Calculated properties

At the rev-vdW-DF2 level, a bilayer of GaSe-type In2SeTe (Se-In-In-Te from the bottom) on GaSe-type In2SeTe (Te-In-In-Se from the bottom) in AbbA BaaB stacking (sites lettered from the bottom, anions in capitals) (remark: not checked against measurements) shows a theoretical bandgap energy of 0.8 eV. According to DD-PBE0 on r2SCAN+rVV10 geometries, a (100) TiO2/ZrO2 SL (anatase) (P2/c phase, 2/2 cation-layer periodicity, no external stress) (remark: not checked against measurements) has a theoretical bandgap energy of 4.5 eV. At the HSE06 on r2SCAN+rVV10 geometries level, monoclinic (P21/c) Hf0.5Zr0.5O2 with Tm on 12.5% of the cation sites and compensating vacancies on 3.12% of the O sites (stress-free, one quasi-random Hf14Zr14Tm4O62 cell) (remark: not checked against measurements; 4f levels left out) shows a theoretical bandgap energy (counting any defect levels) of 5.1 eV. At the DFT-LDA level, the polar Pca2₁ phase of HfO2 with 12.5 cat.% Y and 6.25 cat.% Mo (zero stress, one Hf26Y4Mo2O64 special quasirandom structure (SQS)) (remark: not checked against measurements) shows a theoretical bandgap energy (counting any defect levels) of 1.7 eV. At the HSE06 on r2SCAN+rVV10 geometries level, polar orthorhombic (Pca21) Hf0.5Zr0.5O2 with Ba on 6.25% of the cation sites and compensating vacancies on 3.12% of the O sites ((111) film at 0% biaxial strain, one quasi-random Hf15Zr15Ba2O62 cell) (remark: not checked against measurements) shows a theoretical bandgap energy (counting any defect levels) of 5.3 eV. At the HSE06 on r2SCAN+rVV10 geometries level, wurtzite-type AlN with lithium substituted on 4.17% and tantalum on 4.17% of the cation sites (zero stress, one Al44Li2Ta2N48 special quasirandom structure (SQS)) (remark: this method missed its lab check) shows a theoretical bandgap energy (counting any defect levels) of 3.7 eV. According to HSE06 on r2SCAN+rVV10 geometries, α-PbO2-type TiO2 with 1 Er for Ti and 1 F for O in 16 formula units (lowest arrangement found, stress-free, space group P1) (remark: not checked against measurements; the α-PbO2-type cell's phonons weren't tested; 4f levels left out) has a theoretical bandgap energy of 4.3 eV. At the HSE06 on r2SCAN+rVV10 geometries level, Sr-substituted m-phase HfO2 (P21/c) with a Sr cation fraction of 6.25% and a compensating O-vacancy fraction of 3.12% (epitaxial constraint: polar phase (001), biaxial strain -2%, orientation of lowest energy for this phase, 1 SQS, Hf30Sr2O62) (remark: not checked against measurements) shows a theoretical bandgap energy (counting any defect levels) of 5.2 eV. At the HSE06 on r2SCAN+rVV10 geometries level, a perovskite BaZrO3 supercell of 8 formula units with 1 Zr replaced by In and another 1 by Nb (most stable configuration found, cell and ions fully relaxed, P-1 symmetry) (remark: not checked against measurements; its symmetry isn't settled) shows a theoretical bandgap energy of 4.0 eV. At the DFT-LDA level, monolayer CuSbP2Se6 with a CuInP2S6-type structure (P↑, relaxed from a polar initial configuration) (remark: not checked against measurements; another form is lower than the polar one) shows a theoretical bandgap energy of 1.0 eV. According to GGA-PBEsol, perovskite-type BaZrO3 in which yttrium replaces 1 of the zirconium atoms and fluorine replaces 1 of the oxygen atoms in 8 formula units (space group Cm, lowest-energy configuration sampled, fully relaxed at zero pressure) (remark: not checked against measurements) has a theoretical bandgap energy of 3.2 eV. According to HSE06 on r2SCAN+rVV10 geometries, monoclinic (P21/c) ZrO2 with Sc on 12.5% of the cation sites and compensating vacancies on 3.12% of the O sites (clamped to the polar phase's (001) plane at -2% biaxial strain, in its own lowest orientation, one quasi-random Zr28Sc4O62 cell) (remark: not checked against measurements) has a theoretical bandgap energy (counting any defect levels) of 5.1 eV. According to GGA-PBEsol, lanthanum-doped Hf0.25Zr0.75O2 in the polar Pca2_1 phase, La on 12.5% of cation sites with compensating V_O on 3.12% of O sites (zero stress, one Zr21Hf7La4O62 special quasirandom structure (SQS)) (remark: not checked against measurements; the polar phase is strongly distorted) has a theoretical bandgap energy (counting any defect levels) of 3.6 eV. According to HSE06 on r2SCAN+rVV10 geometries, the 8-formula-unit perovskite SrTiO3 cell containing 2 Er in place of Ti and 1 vacant O site (most stable configuration found, fully relaxed cell, P1 symmetry) (remark: not checked against measurements; 4f levels left out) has a theoretical bandgap energy of 4.5 eV. At the DD-PBE0 on r2SCAN+rVV10 geometries level, TiO2 in the rutile structure with Zn on 1 of the Ti sites and H on 2 of the interstitial sites in 16 formula units (most stable configuration found, cell and ions fully relaxed, P-1 symmetry) (remark: not checked against measurements; the rutile cell can't hold a distortion that may lower it) shows a theoretical bandgap energy of 3.3 eV. According to HSE06 on r2SCAN+rVV10 geometries, lanthanum-doped HfO2 in the polar Pca2_1 phase, La on 6.25% of cation sites with compensating V_O on 1.56% of O sites ((111) film with εxx = εyy = +2% in the film plane, one Hf30La2O63 SQS supercell, homogeneous reversal via space group Pbcm, O atoms traversing the cation planes) has a theoretical bandgap energy (at the transition state) of 5.1 eV. According to HSE06 on r2SCAN+rVV10 geometries, yttrium-doped HfO2 in the polar Pca2_1 phase, Y on 6.25% of cation sites with compensating V_O on 1.56% of O sites ((111) thin film, +1% epitaxial strain, one Hf30Y2O63 SQS supercell, lowest unconstrained path found for ferroelectric switching of 32 f.u.) (remark: the saddle is unconfirmed) has a theoretical bandgap energy (at the transition state) of 5.5 eV. According to HSE06 on r2SCAN+rVV10 geometries, a vdW heterojunction of 1L MgCl2 on 1L HfS2 with antiparallel AbC-BaC stacking order (stacking written from the bottom layer up, anion sites capitalized, lattice mismatch fully accommodated by strain) (remark: not checked against measurements) has a theoretical bandgap energy of 2.1 eV. At the HSE06 on r2SCAN+rVV10 geometries level, wurtzite-type AlN with magnesium substituted on 16.7% and hafnium on 16.7% of the cation sites ((0001) thin film, 0% epitaxial strain, one Al32Mg8Hf8N48 SQS supercell, lowest unconstrained path found for ferroelectric switching of 48 f.u.) shows a theoretical bandgap energy (at the transition state) of 3.2 eV. According to HSE06 on r2SCAN+rVV10 geometries, wurtzite GaN with Be on 25% of the cation sites and Si on 25% of the cation sites (stress-free, one quasi-random Ga24Be12Si12N48 cell, lowest unconstrained path found for polarization reversal in 48 formula units) has a theoretical bandgap energy (at the transition state) of 3.9 eV. According to DFT-LDA, layered hexagonal AlN co-doped with 8.33 cat% Ga and 8.33 cat% Y, held flat (zero stress, one Al40Ga4Y4N48 special quasirandom structure (SQS)) (remark: the same calculation in HSE06 missed its lab check) has a theoretical bandgap energy (counting any defect levels) of 2.9 eV. At the DD-PBE0 on r2SCAN+rVV10 geometries level, perovskite-type BaTiO3 in which bismuth replaces 4 of the barium atoms and scandium replaces 4 of the titanium atoms in 8 formula units (one quasi-random supercell, relaxed to zero stress, SG Cc) (remark: not checked against measurements) shows a theoretical bandgap energy of 4.7 eV. According to HSE06 on r2SCAN+rVV10 geometries, antipolar orthorhombic Pbca HfO2 with a gadolinium cation fraction of 6.25% and a compensating oxygen-vacancy concentration of 1.56% of O sites (epitaxial constraint: polar phase (001), biaxial strain 0%, orientation of lowest energy for this phase, 1 SQS, Hf30Gd2O63) (remark: not checked against measurements; 4f levels left out) has a theoretical bandgap energy (counting any defect levels) of 5.6 eV. At the HSE06 on r2SCAN+rVV10 geometries level, Mg-substituted perovskite BaZrO3 (1 Mg on Ba sites per 8 formula units) (stress-free, space group Amm2) (remark: not checked against measurements) shows a theoretical bandgap energy of 5.0 eV. According to HSE06 on r2SCAN+rVV10 geometries, a (100) TiO2/HfO2 SL (anatase) (2 and 1 cation planes in turn, stress-free, space group Imma) (remark: not checked against measurements; functionals give different space groups) has a theoretical bandgap energy of 3.9 eV. At the HSE06 on r2SCAN+rVV10 geometries level, layered hexagonal GaN co-doped with 4.17 cat% Li and 8.33 cat% Si, held flat (zero stress, one Ga42Si4Li2N48 special quasirandom structure (SQS)) (remark: this method missed its lab check) shows a theoretical bandgap energy (counting any defect levels) of 2.7 eV. At the HSE06 on r2SCAN+rVV10 geometries level, scandium-doped HfO2 in the polar Pca2_1 phase, Sc on 12.5% of cation sites with compensating V_O on 3.12% of O sites ((001) film with εxx = εyy = 0% in the film plane, one Hf28Sc4O62 SQS supercell, homogeneous reversal via space group Pbcm, O atoms traversing the cation planes) shows a theoretical bandgap energy (at the transition state) of 5.1 eV. According to DD-PBE0 on r2SCAN+rVV10 geometries, perovskite-type SrTiO3 in which calcium replaces 2 of the strontium atoms and hafnium replaces 2 of the titanium atoms in 8 formula units (single quasirandom supercell with P1 symmetry at zero stress) (remark: not checked against measurements) has a theoretical bandgap energy of 4.1 eV. At the HSE06 on r2SCAN+rVV10 geometries level, a perovskite BaZrO3 supercell of 8 formula units with 1 Zr replaced by Sc and another 1 by Ta (most stable configuration found, cell and ions fully relaxed, P4/mmm symmetry) (remark: not checked against measurements; its symmetry isn't settled) shows a theoretical bandgap energy of 4.3 eV. According to HSE, the polar Pca2₁ phase of Hf0.5Zr0.5O2 with 3.12 cat.% Mg and 6.25 cat.% Ta (zero stress, one Zr15Hf14Ta2MgO64 special quasirandom structure (SQS)) (remark: not checked against measurements) has a theoretical bandgap energy (counting any defect levels) of 5.3 eV. At the HSE06 on r2SCAN+rVV10 geometries level, wurtzite-type GaN with lithium substituted on 12.5% and hafnium on 25% of the cation sites (zero stress, one Ga30Hf12Li6N48 special quasirandom structure (SQS)) (remark: this method missed its lab check) shows a theoretical bandgap energy (counting any defect levels) of 2.8 eV. At the HSE level, the polar Pca2₁ phase of Hf0.5Zr0.5O2 with 9.38 cat.% Sc and 9.38 cat.% V (zero stress, one Hf13Zr13Sc3V3O64 special quasirandom structure (SQS)) (remark: not checked against measurements) shows a theoretical bandgap energy (counting any defect levels) of 3.4 eV.